PBE0-D3(BJ)/SMD//B3LYP-D4 run on Ti(OH)3-NH2 + HO2⁻ in water, Ti-N cleavage with the O-O bond of HO2⁻ preserved (cluster model of the oxidized surface of a nitride of Ti), 3 additional explicit H₂O, etchant at 1 mol L⁻¹, path starting with binding of the new group at the metal center (remark: this method missed its lab check; the change with temperature is unreliable; the metal has fewer neighbors than in many solids, so may react far more easily than its film; the metal may hold too few waters; ωB97M-V's barriers on metals are below measured ones) finished: log10 of the Eyring rate per bond in s⁻¹ (80 °C, 1 mol/L of etchant) = 8.9
PBE0-D3(BJ)/SMD//B3LYP-D4 run on the aqueous cleavage of the Si-O bond of Si(OH)2F-OSi(OH)3 (a cluster model of SiO2) by HF, 4 further explicit waters, etchant at 1 mol/L, associative path (remark: this method missed its lab check; the change with temperature is unreliable) finished: log10 of the Eyring rate per bond in s⁻¹ (80 °C, 1 mol/L of etchant) = 4.7
DLPNO-CCSD(T)/CBS//B3LYP-D4 plus ωB97M-V/SMD solvation run on wet-etch reaction in which HF in water breaks the Si-Si bond of silicon modeled as a SiH2(SiH3)-SiH3 cluster, with 2 extra explicit water molecules and 1 M etchant, via an associative route (remark: this method missed its lab check; the change with temperature is unreliable) finished: log10 of the Eyring rate per bond in s⁻¹ (80 °C, 1 mol/L of etchant) = -9.1
PBE0-D3(BJ)/SMD//B3LYP-D4 run on aqueous cleavage of the Si-C bond of SiF3-C≡CH (a cluster model of a low-k film, as made or after a plasma) by acid hydrolysis with H3O⁺, with 3 extra explicit water molecules and 1 M etchant, via an associative route (remark: this method missed its lab check; the change with temperature is unreliable; probably too high, as the hydronium must stay beside the bond) finished: log10 of the Eyring rate per bond in s⁻¹ (80 °C, 1 mol/L of etchant) = -6.2, log10 of the Eyring rate per bond in s⁻¹ (160 °C, 1 mol/L of etchant) = -4.6
DLPNO-CCSD(T)/CBS//B3LYP-D4 plus ωB97M-V/SMD solvation run on the aqueous cleavage of the Si-Ge bond of Si(GeH3)(OH)2-GeH3 (a cluster model of SiGe) by OH⁻, no further explicit waters, etchant at 1 mol/L, associative path (remark: this method missed its lab check; the change with temperature is unreliable; with so few waters the barrier may be far off; ωB97M-V's barriers for Ge and SiGe are far above those from measured etch rates) finished: log10 of the Eyring rate per bond in s⁻¹ (80 °C, 1 mol/L of etchant) = 3.5
r2SCAN-D4/SMD//B3LYP-D4 run on Si-C bond scission of SiF3-CH2F by water in aqueous solution (cluster model of an as-made or plasma-exposed low-k film), associative mechanism, in pure water, 3 extra water molecules treated explicitly (remark: this method missed its lab check; the change with temperature is unreliable) finished: log10 of the Eyring rate per bond in s⁻¹ (80 °C, in pure water) = -4.6, log10 of the Eyring rate per bond in s⁻¹ (160 °C, in pure water) = -2.9
LC-ωPBE-D3(BJ)/SMD//B3LYP-D4 run on Si-Si bond cleavage in SiH(OSiH3)2-SiH3 (a cluster model of the native oxide on silicon) by NH2O⁻ in aqueous solution, with 3 extra explicit water molecules and 1 M etchant, via an associative route (remark: this method missed its lab check; the change with temperature is unreliable) finished: log10 of the Eyring rate per bond in s⁻¹ (80 °C, 1 mol/L of etchant) = 6.5
DLPNO-CCSD(T)/CBS//B3LYP-D4 plus ωB97M-V/SMD solvation run on aqueous Si-Ge scission with F⁻ as the etching species (SiH2(GeH3)-GeH3 cluster for SiGe), etchant 1 mol dm⁻³, 1 additional explicit solvent water, associative mechanism (remark: this method missed its lab check; the change with temperature is unreliable; with so few waters the barrier may be far off; ωB97M-V's barriers for Ge and SiGe are far above those from measured etch rates) finished: log10 of the Eyring rate per bond in s⁻¹ (80 °C, 1 mol/L of etchant) = 4.7
LC-ωPBE-D3(BJ)/SMD//B3LYP-D4 run on the aqueous oxidation of the Si-H bond of Si(CH3)3-H (a cluster model of hydrogen-rich SiC or SiCO) by H2O2, 3 further explicit waters, etchant at 1 mol/L, one-step oxidation (remark: this method missed its lab check; the change with temperature is unreliable; B3LYP-D4 and ωB97M-V disagree, so the saddle may be misplaced) finished: log10 of the Eyring rate per bond in s⁻¹ (80 °C, 1 mol/L of etchant) = -16.1
LC-ωPBE-D3(BJ)/SMD//B3LYP-D4 run on Si-O bond breaking by the H3PO4/H3O⁺ pair in the water-solvated Si(OSiH3)2(CH3)-OSiH3 cluster model of a low-dielectric-constant organosilicate, direct mechanism with no adduct intermediate, 3 additional explicit waters, preformed etchant complex at 1 mol/L (remark: this method missed its lab check; the change with temperature is unreliable) finished: log10 of the Eyring rate per bond in s⁻¹ (80 °C, 1 mol/L of preassociated etchant) = 0.3, log10 of the Eyring rate per bond in s⁻¹ (160 °C, 1 mol/L of preassociated etchant) = 0.7
r2SCAN-D4/SMD//B3LYP-D4 run on aqueous cleavage of the Ge-Ge bond of GeH3-GeH3 (a cluster model of germanium) by OH⁻ with N(CH3)4⁺, direct mechanism with no adduct intermediate, 3 additional explicit waters, preformed etchant complex at 1 mol/L (remark: this method missed its lab check; the change with temperature is unreliable; a structure keeps a stray imaginary mode; ωB97M-V's barriers for Ge and SiGe are far above those from measured etch rates) finished: log10 of the Eyring rate per bond in s⁻¹ (80 °C, 1 mol/L of preassociated etchant) = -1.7
LC-ωPBE-D3(BJ)/SMD//B3LYP-D4 run on H3PO4-mediated Si–O bond scission in the SiO2 model cluster SiF3-OSiF3 in water, with 3 extra explicit water molecules and 1 M etchant, via an associative route (remark: this method missed its lab check; the change with temperature is unreliable) finished: log10 of the Eyring rate per bond in s⁻¹ (80 °C, 1 mol/L of etchant) = 6.4, log10 of the Eyring rate per bond in s⁻¹ (160 °C, 1 mol/L of etchant) = 5.5